Relaxed structures from a DFT study of the reaction O-H* + YCp3 → O-Y(C5H5)2* + CpH (first ligand exchange) on hydroxylated α-Al2O3(0001), with 15.3 bridging OH per nm²

They can include metastable forms, forms that only their symmetry keeps from distorting, and reference structures, such as a clean host or a free molecule. Many lattices were held, and may come from another functional. Learned potentials proposed many of the starting structures, and made any amorphous part.

A free molecule (15 C, 15 H and 1 Y atoms), relaxed in r2SCAN+rVV10:
31
pbc="F F F"
Y 0.003 -0.001 0.001
C 1.251 2.309 0.46
C 1.358 1.587 1.664
C 0.061 1.489 2.232
C -0.836 2.178 1.39
C -0.112 2.66 0.28
H 2.063 2.559 -0.21
H 2.266 1.179 2.087
H -0.186 1.012 3.172
H -1.898 2.289 1.55
H -0.516 3.241 -0.54
C -2.149 -0.532 -1.5
C -2.602 0.307 -0.45
C -2.517 -0.419 0.753
C -2.014 -1.711 0.45
C -1.818 -1.785 -0.944
H -2.116 -0.274 -2.552
H -2.954 1.323 -0.56
H -2.794 -0.064 1.736
H -1.858 -2.515 1.158
H -1.447 -2.641 -1.487
C 1.299 -2.242 -0.617
C 2.175 -1.54 0.251
C 2.651 -0.404 -0.437
C 2.039 -0.373 -1.706
C 1.214 -1.521 -1.824
H 0.792 -3.169 -0.389
H 2.469 -1.851 1.246
H 3.339 0.331 -0.047
H 2.208 0.37 -2.476
H 0.629 -1.793 -2.692

A slab (49 Al, 15 C, 36 H, 84 O and 1 Y atoms), relaxed in r2SCAN+rVV10 with the first 35 atoms held:
185
Lattice="12.5758 0 0 -6.2879 10.891 0 0 0 25" pbc="T T F"
Al 0.001 0 6
Al 8.085 1.556 6
Al 3.594 3.112 6
Al -0.897 4.668 6
Al 7.187 6.224 6
Al 2.696 7.78 6
Al -1.796 9.335 6
O 11.002 0.59 6.137
O 1.299 1.069 6.137
O 3.871 1.453 6.137
O 6.511 2.146 6.137
O 9.383 2.625 6.137
O -0.621 3.009 6.137
O 2.019 3.702 6.137
O 4.892 4.181 6.137
O 7.464 4.565 6.137
O -2.472 5.258 6.137
O 0.401 5.737 6.137
O 2.972 6.121 6.137
O 5.612 6.814 6.137
O -4.091 7.293 6.137
O -1.519 7.677 6.137
O 1.121 8.369 6.137
O 3.994 8.848 6.137
O 6.565 9.233 6.137
O -3.37 9.925 6.137
O -0.498 10.404 6.137
O 2.074 10.788 6.137
Al 5.39 1.038 7.002
Al 0.899 2.594 7.002
Al 8.984 4.149 7.002
Al 4.492 5.705 7.002
Al 0.001 7.261 7.002
Al -4.49 8.817 7.002
Al 3.594 10.373 7.002
Al 2.696 0.516 7.278
Al 10.779 2.075 7.279
Al 6.291 3.631 7.279
Al 1.796 5.189 7.28
Al -2.694 6.743 7.279
Al 5.391 8.298 7.277
Al 0.897 9.855 7.278
O 4.276 0.072 8.278
O 6.786 0.563 8.277
O 9.596 0.933 8.276
O -0.215 1.627 8.278
O 2.296 2.122 8.285
O 5.108 2.492 8.281
O 7.872 3.177 8.28
O 10.388 3.667 8.283
O 0.618 4.045 8.287
O 3.376 4.733 8.286
O 5.888 5.22 8.276
O 8.705 5.594 8.277
O -1.11 6.287 8.279
O 1.397 6.781 8.281
O 4.204 7.15 8.278
O 6.972 7.841 8.273
O -3.094 8.339 8.268
O -0.283 8.713 8.274
O 2.475 9.404 8.273
O 4.99 9.893 8.266
O -4.776 10.268 8.269
Al 3.6 3.112 9.148
Al 7.192 6.217 9.148
Al 2.691 7.786 9.148
Al 6.286 10.888 9.135
Al 8.085 1.555 9.155
Al -0.898 4.671 9.157
Al -1.797 9.334 9.152
Al 5.39 1.035 9.611
Al 0.901 2.594 9.602
Al 8.988 4.149 9.613
Al 4.491 5.709 9.603
Al -0.01 7.273 9.612
Al -4.485 8.805 9.602
Al 3.58 10.373 9.601
O 11.182 0.465 10.447
O 5.808 6.686 10.444
O 8.303 7.172 10.449
O -1.532 7.896 10.439
O 3.805 8.74 10.434
O 6.559 9.442 10.439
O -3.186 9.818 10.438
O 8.356 0.127 10.46
O 1.107 0.956 10.452
O 3.861 1.693 10.461
O 6.694 2.039 10.468
O 9.205 2.519 10.469
O -0.598 3.228 10.488
O 2.195 3.615 10.499
O 4.695 4.087 10.486
O 7.468 4.78 10.463
O -2.273 5.137 10.475
O 0.212 5.636 10.48
O 2.967 6.339 10.471
O 1.308 8.26 10.464
O -0.688 10.299 10.46
Al 2.692 0.505 11.36
Al 10.784 2.057 11.384
Al 6.299 3.626 11.394
Al 1.792 5.234 11.376
Al -2.683 6.744 11.402
Al 5.393 8.272 11.354
Al 0.893 9.865 11.41
Al 8.07 1.575 11.729
Al 3.586 3.142 11.712
Al -0.901 4.67 11.734
Al 7.181 6.234 11.714
Al 2.681 7.816 11.717
Al -1.815 9.344 11.721
Al 6.246 10.843 11.693
H 0.435 1.918 12.503
O 4.23 7.306 12.479
O -2.964 8.225 12.55
O -0.264 8.903 12.534
O -4.77 10.451 12.535
O 4.038 0.002 12.598
O 6.928 0.463 12.596
H 4.805 0.6 12.644
O 9.615 1.096 12.563
O -0.423 1.481 12.587
O 2.374 2.057 12.56
O 5.098 2.662 12.575
O 7.665 3.098 12.628
O -1.993 3.528 12.628
O 6.047 5.105 12.609
O 8.708 5.772 12.589
O -1.262 6.214 12.577
O 6.765 7.757 12.598
H 7.536 8.352 12.618
O 2.287 9.336 12.609
O 5.125 9.74 12.587
H 3.037 9.957 12.633
H 8.407 3.728 12.668
O 0.672 4.349 12.704
O 3.17 4.666 12.718
H 3.938 5.277 12.697
O 1.579 6.674 12.674
H 0.657 7.007 12.676
H 1.009 3.443 12.773
H 2.654 1.789 13.441
H 6.461 4.814 13.428
H 4.394 7.566 13.386
H 5.481 9.465 13.437
H 7.218 0.157 13.46
H 9.763 1.332 13.48
H 5.273 2.88 13.492
H -1.618 3.265 13.475
H 8.844 6.091 13.49
H -1.456 6.201 13.531
H -2.71 8.058 13.477
H -0.218 8.852 13.499
H -4.559 10.534 13.466
H 0.604 2.007 14.34
H 4.981 6.246 14.431
H 3.06 8.235 14.578
Y 1.889 5.215 14.848
C 0.961 2.593 15.168
C 4.25 6.417 15.209
H -2.159 9.515 15.175
C 3.282 7.454 15.295
H 3.127 2.021 15.38
H -3.725 7.332 15.391
C -2.639 7.343 15.43
C -1.818 8.501 15.359
C -0.493 8.11 15.569
H 0.359 8.778 15.636
C 2.271 2.6 15.714
C -1.813 6.239 15.684
H -0.908 3.584 15.832
C -0.467 6.698 15.76
H -2.162 5.237 15.902
C 0.148 3.399 15.975
C 4.15 5.629 16.374
H 0.278 6.195 16.374
C 2.601 7.29 16.522
H 4.772 4.774 16.605
C 2.231 3.357 16.901
H 1.814 7.925 16.903
C 0.937 3.882 17.05
C 3.136 6.174 17.185
H 3.058 3.511 17.576
H 0.588 4.503 17.865
H 2.814 5.801 18.146

A slab (49 Al, 15 C, 36 H, 84 O and 1 Y atoms), relaxed in r2SCAN+rVV10 with the first 35 atoms held:
185
Lattice="12.5758 0 0 -6.2879 10.891 0 0 0 25" pbc="T T F"
Al 0.001 0 6
Al 8.085 1.556 6
Al 3.594 3.112 6
Al -0.897 4.668 6
Al 7.187 6.224 6
Al 2.696 7.78 6
Al -1.796 9.335 6
O 11.002 0.59 6.137
O 1.299 1.069 6.137
O 3.871 1.453 6.137
O 6.511 2.146 6.137
O 9.383 2.625 6.137
O -0.621 3.009 6.137
O 2.019 3.702 6.137
O 4.892 4.181 6.137
O 7.464 4.565 6.137
O -2.472 5.258 6.137
O 0.401 5.737 6.137
O 2.972 6.121 6.137
O 5.612 6.814 6.137
O -4.091 7.293 6.137
O -1.519 7.677 6.137
O 1.121 8.369 6.137
O 3.994 8.848 6.137
O 6.565 9.233 6.137
O -3.37 9.925 6.137
O -0.498 10.404 6.137
O 2.074 10.788 6.137
Al 5.39 1.038 7.002
Al 0.899 2.594 7.002
Al 8.984 4.149 7.002
Al 4.492 5.705 7.002
Al 0.001 7.261 7.002
Al -4.49 8.817 7.002
Al 3.594 10.373 7.002
Al 2.695 0.517 7.278
Al 10.778 2.073 7.28
Al 6.292 3.63 7.278
Al 1.797 5.192 7.278
Al -2.694 6.743 7.277
Al 5.389 8.298 7.28
Al 0.9 9.854 7.28
O 4.272 0.071 8.28
O 6.786 0.56 8.276
O 9.599 0.932 8.279
O -0.215 1.623 8.281
O 2.294 2.117 8.285
O 5.105 2.489 8.279
O 7.874 3.176 8.278
O 10.387 3.667 8.277
O 0.617 4.041 8.281
O 3.377 4.731 8.279
O 5.89 5.221 8.276
O 8.704 5.596 8.276
O -1.114 6.292 8.271
O 1.4 6.786 8.278
O 4.21 7.153 8.277
O 6.973 7.842 8.278
O -3.096 8.339 8.272
O -0.285 8.714 8.273
O 2.478 9.404 8.278
O 4.99 9.893 8.274
O -4.777 10.268 8.277
Al 3.596 3.114 9.14
Al -0.899 4.673 9.142
Al 7.193 6.215 9.149
Al -1.797 9.335 9.148
Al 6.282 10.887 9.146
Al 8.088 1.552 9.155
Al 2.699 7.788 9.169
Al 5.393 1.035 9.608
Al 0.895 2.593 9.603
Al 8.989 4.14 9.61
Al 4.498 5.709 9.598
Al -0.003 7.278 9.602
Al -4.498 8.808 9.603
Al 3.583 10.367 9.616
O 6.698 2.043 10.449
O 0.208 5.631 10.438
O 2.982 6.34 10.445
O -1.528 7.905 10.446
O 8.355 0.122 10.466
O 11.183 0.471 10.468
O 1.103 0.961 10.468
O 3.855 1.682 10.465
O 9.207 2.516 10.473
O -0.607 3.222 10.483
O 2.2 3.607 10.489
O 4.703 4.077 10.47
O 7.47 4.782 10.458
O -2.277 5.138 10.455
O 5.809 6.686 10.455
O 8.305 7.18 10.46
O 1.301 8.26 10.466
O 3.798 8.737 10.459
O 6.554 9.442 10.452
O -3.194 9.809 10.455
O -0.695 10.298 10.457
Al 1.792 5.269 11.337
Al 2.678 0.503 11.359
Al 10.789 2.066 11.417
Al 6.304 3.621 11.378
Al -2.681 6.74 11.376
Al 5.374 8.267 11.378
Al 0.896 9.851 11.413
Al 8.071 1.567 11.724
Al 3.593 3.122 11.693
Al -0.902 4.679 11.703
Al 7.181 6.233 11.718
Al -1.822 9.363 11.715
Al 6.238 10.848 11.709
Al 2.634 7.771 11.778
O 6.904 0.46 12.55
O 4.228 7.294 12.518
O -4.771 10.441 12.541
O 4.033 0.014 12.603
H 4.799 0.619 12.623
O 9.609 1.106 12.575
O 2.382 2.058 12.615
O 5.109 2.642 12.561
O 7.663 3.09 12.625
H 1.016 3.375 12.564
O -1.991 3.554 12.615
O 0.691 4.287 12.608
O 6.055 5.093 12.605
O 8.73 5.761 12.559
O -1.279 6.224 12.569
O 1.592 6.613 12.644
H -0.523 6.844 12.576
O 6.766 7.747 12.616
O -2.937 8.222 12.605
H 7.526 8.353 12.639
O -0.29 8.892 12.558
O 2.269 9.321 12.633
O 5.122 9.731 12.599
H 3.023 9.935 12.647
O -0.444 1.448 12.659
H 8.417 3.706 12.65
O 3.224 4.623 12.681
H 3.992 5.235 12.666
H 0.418 1.861 12.777
H 2.753 1.736 13.444
H 6.466 4.789 13.421
H 4.368 7.485 13.445
H -2.532 7.941 13.432
H 5.485 9.452 13.445
H 7.013 0.329 13.498
H 9.771 1.334 13.493
H 5.285 2.893 13.469
H -1.7 3.381 13.519
H 8.904 5.978 13.477
H -0.178 9.089 13.495
H -4.569 10.546 13.471
Y 1.812 5.396 14.413
H -0.966 5.394 14.523
H 0.146 2.897 14.629
H 5.077 6.107 14.661
H 1.798 9.65 14.96
H 3.444 8.156 15.309
C -0.562 4.901 15.403
C 4.249 6.073 15.357
C 0.018 3.585 15.456
H 4.974 1.301 15.592
H -2.214 9.665 15.556
C -1.169 9.942 15.638
C 5.609 0.424 15.651
C 3.392 7.145 15.696
C -0.122 9.094 15.747
C 6.955 0.416 15.763
H 7.606 1.281 15.818
H -0.162 8.011 15.781
C 1.141 9.891 15.816
H 4.32 3.965 16.085
C 3.847 4.941 16.103
C -0.779 5.31 16.739
C 2.465 6.671 16.659
H 1.735 9.678 16.715
C 0.124 3.226 16.816
C 2.756 5.314 16.916
H -1.21 6.256 17.046
H 1.682 7.239 17.143
H 0.527 2.291 17.189
C -0.365 4.282 17.598
H 2.202 4.671 17.583
H -0.385 4.315 18.681

A slab (49 Al, 15 C, 36 H, 84 O and 1 Y atoms), relaxed in r2SCAN+rVV10 with the first 35 atoms held:
185
Lattice="12.5758 0 0 -6.2879 10.891 0 0 0 25" pbc="T T F"
Al 0.001 0 6
Al 8.085 1.556 6
Al 3.594 3.112 6
Al -0.897 4.668 6
Al 7.187 6.224 6
Al 2.696 7.78 6
Al -1.796 9.335 6
O 11.002 0.59 6.137
O 1.299 1.069 6.137
O 3.871 1.453 6.137
O 6.511 2.146 6.137
O 9.383 2.625 6.137
O -0.621 3.009 6.137
O 2.019 3.702 6.137
O 4.892 4.181 6.137
O 7.464 4.565 6.137
O -2.472 5.258 6.137
O 0.401 5.737 6.137
O 2.972 6.121 6.137
O 5.612 6.814 6.137
O -4.091 7.293 6.137
O -1.519 7.677 6.137
O 1.121 8.369 6.137
O 3.994 8.848 6.137
O 6.565 9.233 6.137
O -3.37 9.925 6.137
O -0.498 10.404 6.137
O 2.074 10.788 6.137
Al 5.39 1.038 7.002
Al 0.899 2.594 7.002
Al 8.984 4.149 7.002
Al 4.492 5.705 7.002
Al 0.001 7.261 7.002
Al -4.49 8.817 7.002
Al 3.594 10.373 7.002
Al 2.696 0.517 7.278
Al 10.78 2.074 7.277
Al 6.29 3.631 7.278
Al 1.797 5.189 7.28
Al -2.694 6.743 7.278
Al 5.391 8.298 7.277
Al 0.898 9.855 7.278
O 4.275 0.072 8.28
O 6.786 0.562 8.276
O 9.598 0.931 8.275
O -0.214 1.624 8.277
O 2.296 2.12 8.285
O 5.105 2.491 8.284
O 7.873 3.176 8.279
O 10.387 3.668 8.278
O 0.617 4.044 8.281
O 3.376 4.734 8.285
O 5.888 5.22 8.274
O 8.704 5.595 8.274
O -1.113 6.292 8.28
O 1.398 6.785 8.279
O 4.205 7.151 8.279
O 6.974 7.841 8.275
O -3.091 8.338 8.274
O -0.284 8.713 8.279
O 2.476 9.403 8.276
O 4.992 9.892 8.268
O -4.773 10.266 8.272
Al 8.086 1.554 9.15
Al -0.896 4.672 9.148
Al 7.191 6.214 9.144
Al -6.286 10.888 9.137
Al 3.595 3.115 9.154
Al 2.691 7.782 9.154
Al -1.796 9.337 9.153
Al 5.386 1.041 9.61
Al 0.904 2.594 9.604
Al 8.991 4.146 9.608
Al 4.486 5.709 9.605
Al -0.008 7.269 9.614
Al -4.484 8.805 9.604
Al 3.586 10.37 9.599
O 11.185 0.462 10.45
O 5.81 6.687 10.442
O 3.805 8.74 10.44
O 6.563 9.44 10.444
O -3.184 9.818 10.449
O 8.36 0.128 10.456
O 1.108 0.955 10.455
O 3.859 1.69 10.47
O 6.695 2.037 10.465
O 9.206 2.516 10.465
O -0.606 3.218 10.472
O 2.197 3.612 10.491
O 4.696 4.085 10.48
O 7.47 4.779 10.456
O -2.274 5.135 10.46
O 0.218 5.634 10.463
O 2.962 6.344 10.472
O 8.31 7.172 10.456
O -1.525 7.906 10.465
O 1.303 8.262 10.473
O -0.686 10.306 10.462
Al 2.689 0.509 11.371
Al 10.788 2.051 11.386
Al 6.295 3.623 11.384
Al 1.79 5.236 11.404
Al -2.68 6.731 11.403
Al 5.392 8.271 11.358
Al 0.905 9.871 11.392
Al 8.075 1.579 11.721
Al 3.577 3.152 11.718
Al -0.891 4.646 11.709
Al 7.178 6.233 11.705
Al 2.685 7.816 11.73
Al -1.808 9.357 11.721
Al 6.248 10.845 11.696
O -1.272 6.183 12.533
O 4.236 7.296 12.48
O -4.771 10.444 12.548
O 4.042 0.001 12.61
O 6.94 0.462 12.6
O 9.616 1.094 12.563
O -0.422 1.474 12.599
H 0.44 1.913 12.567
O 2.363 2.061 12.578
O 5.095 2.66 12.575
O 7.667 3.096 12.622
O -2.006 3.525 12.609
O 6.062 5.093 12.597
O 8.705 5.768 12.584
O 6.765 7.752 12.597
O -2.962 8.232 12.569
H 7.518 8.368 12.611
O -0.254 8.915 12.568
O 2.288 9.341 12.613
O 5.127 9.736 12.587
H 3.041 9.959 12.639
H 4.793 0.62 12.655
H 8.415 3.719 12.651
O 0.659 4.358 12.657
O 3.161 4.669 12.699
H 3.916 5.29 12.684
O 1.592 6.695 12.7
H 0.68 7.047 12.702
H 1.034 3.478 12.799
H 6.49 4.781 13.401
H 4.406 7.506 13.397
H 5.481 9.459 13.437
H 7.298 0.191 13.451
H 9.778 1.335 13.477
H 2.652 1.819 13.464
H 5.263 2.9 13.488
H -1.669 3.295 13.48
H 8.81 6.029 13.502
H -1.346 6.21 13.501
H -2.83 8.129 13.515
H -0.132 9.181 13.483
H -4.603 10.611 13.476
H -1.261 7.747 14.216
H 5.084 6.019 14.305
H 0.115 2.539 14.392
H 3.589 8.267 14.819
Y 1.928 5.375 15.1
C 4.483 6.221 15.176
C -1.078 7.339 15.194
H 2.604 1.966 15.311
C 0.592 2.981 15.251
C 3.73 7.391 15.445
H 1.03 7.984 15.426
C 1.896 2.68 15.72
C 0.211 7.379 15.811
H -3.091 6.823 15.986
H -0.988 4.327 16.088
C -2.023 6.941 16.143
C -0.006 3.872 16.16
C 4.341 5.351 16.277
H 4.813 4.382 16.382
C 3.152 7.243 16.723
C 2.07 3.337 16.956
C 0.912 4.082 17.221
C 3.523 5.991 17.236
C -0.001 7.053 17.185
H 2.532 7.977 17.217
C -1.348 6.749 17.37
H 2.947 3.274 17.583
H 0.751 7.033 17.961
H 0.733 4.698 18.088
H 3.231 5.593 18.196
H -1.799 6.412 18.295

A slab (49 Al, 15 C, 36 H, 84 O and 1 Y atoms), relaxed in r2SCAN+rVV10 with the first 35 atoms held:
185
Lattice="12.5758 0 0 -6.2879 10.891 0 0 0 25" pbc="T T F"
Al 0.001 0 6
Al 8.085 1.556 6
Al 3.594 3.112 6
Al -0.897 4.668 6
Al 7.187 6.224 6
Al 2.696 7.78 6
Al -1.796 9.335 6
O 11.002 0.59 6.137
O 1.299 1.069 6.137
O 3.871 1.453 6.137
O 6.511 2.146 6.137
O 9.383 2.625 6.137
O -0.621 3.009 6.137
O 2.019 3.702 6.137
O 4.892 4.181 6.137
O 7.464 4.565 6.137
O -2.472 5.258 6.137
O 0.401 5.737 6.137
O 2.972 6.121 6.137
O 5.612 6.814 6.137
O -4.091 7.293 6.137
O -1.519 7.677 6.137
O 1.121 8.369 6.137
O 3.994 8.848 6.137
O 6.565 9.233 6.137
O -3.37 9.925 6.137
O -0.498 10.404 6.137
O 2.074 10.788 6.137
Al 5.39 1.038 7.002
Al 0.899 2.594 7.002
Al 8.984 4.149 7.002
Al 4.492 5.705 7.002
Al 0.001 7.261 7.002
Al -4.49 8.817 7.002
Al 3.594 10.373 7.002
Al 2.696 0.518 7.278
Al 10.78 2.074 7.278
Al 6.289 3.631 7.278
Al 1.797 5.189 7.28
Al -2.694 6.743 7.278
Al 5.389 8.298 7.279
Al 0.899 9.854 7.279
O 4.274 0.069 8.281
O 6.786 0.56 8.277
O 9.6 0.933 8.276
O -0.213 1.621 8.277
O 2.296 2.116 8.279
O 5.104 2.487 8.278
O 7.87 3.178 8.28
O 10.383 3.67 8.277
O 0.615 4.044 8.277
O 3.377 4.735 8.277
O 5.891 5.225 8.272
O 8.702 5.598 8.277
O -1.116 6.292 8.28
O 1.395 6.783 8.278
O 4.208 7.155 8.275
O 6.974 7.844 8.278
O -3.092 8.338 8.278
O -0.287 8.712 8.276
O 2.481 9.403 8.276
O 4.993 9.893 8.273
O -4.773 10.267 8.279
Al 8.087 1.553 9.149
Al 3.592 3.117 9.147
Al -0.897 4.671 9.146
Al 7.188 6.219 9.144
Al -6.287 10.889 9.145
Al 2.694 7.778 9.157
Al -1.795 9.335 9.151
Al 5.386 1.042 9.608
Al 0.905 2.596 9.604
Al 8.985 4.148 9.607
Al 4.484 5.709 9.605
Al 0.001 7.265 9.613
Al -4.49 8.811 9.607
Al 3.589 10.368 9.603
O 4.714 4.072 10.449
O 8.363 0.131 10.455
O 11.186 0.467 10.458
O 1.107 0.96 10.467
O 3.86 1.682 10.468
O 6.696 2.036 10.465
O 9.201 2.52 10.464
O -0.619 3.212 10.457
O 2.197 3.599 10.473
O 7.47 4.787 10.464
O -2.287 5.132 10.472
O 0.204 5.631 10.468
O 2.971 6.353 10.456
O 5.805 6.695 10.452
O 8.31 7.182 10.465
O -1.517 7.899 10.473
O 1.303 8.28 10.451
O 3.809 8.743 10.456
O 6.562 9.446 10.457
O -3.185 9.81 10.464
O -0.687 10.305 10.462
Al 2.69 0.513 11.376
Al 10.781 2.056 11.375
Al 6.293 3.628 11.387
Al 1.8 5.237 11.44
Al -2.685 6.732 11.389
Al 5.387 8.278 11.386
Al 0.907 9.867 11.379
Al 8.068 1.584 11.718
Al 3.583 3.15 11.697
Al -0.876 4.638 11.701
Al 7.166 6.236 11.703
Al 2.682 7.812 11.731
Al -1.809 9.358 11.718
Al 6.252 10.862 11.71
O 4.225 7.312 12.536
O 4.051 0.003 12.615
O 6.945 0.456 12.607
H 4.799 0.626 12.646
O 9.61 1.101 12.561
O -0.43 1.489 12.631
H 0.414 1.959 12.607
O 2.39 2.057 12.607
O 5.103 2.65 12.562
O 7.66 3.098 12.627
O -1.997 3.528 12.63
O 0.643 4.318 12.637
O 3.195 4.665 12.59
O 6.038 5.109 12.594
H 3.929 5.303 12.593
O 8.689 5.793 12.621
O -1.293 6.176 12.582
O 1.57 6.706 12.603
H 0.657 7.028 12.634
O 6.77 7.756 12.613
O -2.923 8.221 12.62
H 7.516 8.381 12.631
O -0.264 8.914 12.585
O 2.281 9.345 12.614
O 5.127 9.753 12.596
H 3.04 9.955 12.634
O -4.767 10.445 12.557
H 8.403 3.724 12.679
H 1.103 3.493 12.827
H 7.359 0.169 13.426
H -1.544 3.201 13.414
H 6.414 4.852 13.441
H -1.645 5.958 13.448
H 9.771 1.362 13.469
H 2.736 1.776 13.461
H 5.277 2.914 13.467
H 8.678 6.236 13.474
H 4.378 7.476 13.469
H -2.544 8.039 13.485
H -0.147 9.275 13.466
H 5.456 9.475 13.455
H -4.593 10.625 13.482
H -0.307 7.239 14.43
H 4.02 5.714 14.54
H 0.708 2.682 14.7
H 2.641 7.997 14.948
H -1.518 4.972 15.295
H 3.297 2.94 15.444
C 3.81 6.168 15.498
C -0.477 6.957 15.459
C 1.075 2.859 15.701
C 3.074 7.367 15.719
C -1.106 5.763 15.912
C 2.434 2.972 16.099
Y 1.467 5.425 16.482
C -0.075 7.69 16.59
H 0.439 8.64 16.571
C 4.168 5.638 16.75
H -0.807 2.927 16.873
C 0.272 2.973 16.85
H 4.731 4.729 16.912
C 2.976 7.552 17.114
C -1.071 5.767 17.322
C 2.457 3.162 17.496
H 2.487 8.372 17.619
C -0.408 6.945 17.742
C 3.624 6.468 17.754
C 1.119 3.191 17.959
H -1.471 5.003 17.974
H 3.337 3.27 18.114
H 3.734 6.335 18.823
H -0.237 7.245 18.768
H 0.806 3.306 18.989

A slab (49 Al, 15 C, 36 H, 84 O and 1 Y atoms), relaxed in r2SCAN+rVV10 with the first 35 atoms held:
185
Lattice="12.5758 0 0 -6.2879 10.891 0 0 0 25" pbc="T T F"
Al 0.001 0 6
Al 8.085 1.556 6
Al 3.594 3.112 6
Al -0.897 4.668 6
Al 7.187 6.224 6
Al 2.696 7.78 6
Al -1.796 9.335 6
O 11.002 0.59 6.137
O 1.299 1.069 6.137
O 3.871 1.453 6.137
O 6.511 2.146 6.137
O 9.383 2.625 6.137
O -0.621 3.009 6.137
O 2.019 3.702 6.137
O 4.892 4.181 6.137
O 7.464 4.565 6.137
O -2.472 5.258 6.137
O 0.401 5.737 6.137
O 2.972 6.121 6.137
O 5.612 6.814 6.137
O -4.091 7.293 6.137
O -1.519 7.677 6.137
O 1.121 8.369 6.137
O 3.994 8.848 6.137
O 6.565 9.233 6.137
O -3.37 9.925 6.137
O -0.498 10.404 6.137
O 2.074 10.788 6.137
Al 5.39 1.038 7.002
Al 0.899 2.594 7.002
Al 8.984 4.149 7.002
Al 4.492 5.705 7.002
Al 0.001 7.261 7.002
Al -4.49 8.817 7.002
Al 3.594 10.373 7.002
Al 2.696 0.518 7.278
Al 10.781 2.074 7.278
Al 6.289 3.631 7.278
Al 1.797 5.189 7.28
Al -2.694 6.743 7.278
Al 5.389 8.298 7.279
Al 0.899 9.854 7.279
O 4.274 0.069 8.281
O 6.786 0.56 8.276
O 9.6 0.933 8.276
O -0.213 1.621 8.277
O 2.296 2.115 8.279
O 5.104 2.487 8.278
O 7.87 3.178 8.28
O 10.383 3.67 8.276
O 0.615 4.043 8.277
O 3.377 4.735 8.276
O 5.891 5.224 8.272
O 8.702 5.598 8.277
O -1.116 6.291 8.28
O 1.395 6.783 8.277
O 4.209 7.155 8.275
O 6.974 7.844 8.278
O -3.092 8.338 8.277
O -0.287 8.712 8.275
O 2.481 9.403 8.275
O 4.993 9.893 8.273
O -4.773 10.266 8.278
Al 8.087 1.553 9.149
Al 3.592 3.117 9.146
Al -0.896 4.671 9.146
Al 7.188 6.218 9.144
Al -6.287 10.888 9.145
Al 2.695 7.778 9.156
Al -1.795 9.335 9.15
Al 5.386 1.042 9.608
Al 0.905 2.595 9.604
Al 8.985 4.148 9.607
Al 4.485 5.709 9.605
Al 0.001 7.264 9.612
Al -4.491 8.811 9.607
Al 3.589 10.368 9.603
O 4.715 4.072 10.449
O 1.303 8.281 10.448
O 8.363 0.131 10.454
O 11.187 0.467 10.459
O 1.107 0.959 10.468
O 3.859 1.681 10.468
O 6.696 2.037 10.464
O 9.201 2.52 10.464
O -0.62 3.211 10.456
O 2.198 3.598 10.472
O 7.47 4.787 10.465
O -2.286 5.131 10.473
O 0.203 5.63 10.466
O 2.971 6.352 10.454
O 5.805 6.695 10.452
O 8.31 7.182 10.466
O -1.517 7.898 10.473
O 3.809 8.742 10.456
O 6.561 9.445 10.457
O -3.184 9.809 10.463
O -0.687 10.305 10.461
Al 2.69 0.512 11.375
Al 10.782 2.056 11.376
Al 6.293 3.628 11.387
Al 1.801 5.237 11.438
Al -2.684 6.731 11.391
Al 5.386 8.276 11.388
Al 0.907 9.867 11.378
Al 8.069 1.584 11.718
Al 3.583 3.151 11.697
Al -0.874 4.636 11.7
Al 7.166 6.235 11.704
Al 2.682 7.812 11.729
Al -1.809 9.356 11.717
Al 6.252 10.861 11.71
O 4.223 7.311 12.537
O 4.051 0.002 12.614
O 6.944 0.457 12.605
H 4.801 0.623 12.646
O 9.61 1.101 12.561
O -0.432 1.486 12.635
H 0.413 1.955 12.623
O 2.39 2.058 12.611
O 5.103 2.649 12.562
O 7.66 3.098 12.627
O -1.996 3.528 12.63
O 0.647 4.313 12.632
O 3.196 4.667 12.589
O 6.036 5.109 12.593
H 3.932 5.304 12.593
O 8.691 5.792 12.621
O -1.289 6.174 12.583
O 1.567 6.706 12.598
H 0.654 7.028 12.629
O 6.77 7.755 12.614
O -2.921 8.22 12.621
H 7.516 8.379 12.63
O -0.263 8.914 12.582
O 2.281 9.345 12.611
O 5.126 9.752 12.595
H 3.04 9.954 12.635
O -4.765 10.442 12.553
H 8.401 3.725 12.682
H 1.108 3.489 12.821
H 7.353 0.169 13.426
H -1.545 3.202 13.416
H 6.4 4.857 13.445
H 9.773 1.36 13.469
H 2.741 1.776 13.463
H 5.276 2.91 13.467
H -1.638 5.957 13.451
H 8.68 6.232 13.476
H 4.371 7.465 13.473
H -2.542 8.038 13.487
H -0.145 9.27 13.465
H 5.449 9.476 13.457
H -4.583 10.6 13.479
H -0.321 7.26 14.436
H 3.862 5.683 14.571
H 0.678 2.784 14.774
H 2.565 8.01 14.939
H -1.595 5.053 15.358
C 3.7 6.174 15.521
C -0.519 7.022 15.472
H 3.225 2.997 15.633
C 2.999 7.396 15.721
C 0.998 2.949 15.794
C -1.179 5.857 15.956
C 2.338 3.043 16.252
H 0.412 8.724 16.541
Y 1.379 5.504 16.583
C -0.124 7.787 16.584
C 4.078 5.676 16.782
H -0.933 3.048 16.885
C 0.147 3.075 16.908
H 4.618 4.758 16.964
C 2.938 7.629 17.111
C -1.167 5.908 17.365
C 2.305 3.24 17.648
H 2.477 8.476 17.6
C 3.578 6.552 17.77
C -0.491 7.09 17.755
H -1.586 5.17 18.035
C 0.947 3.284 18.052
H 3.16 3.343 18.301
H 3.709 6.451 18.841
H -0.329 7.421 18.773
H 0.591 3.407 19.067
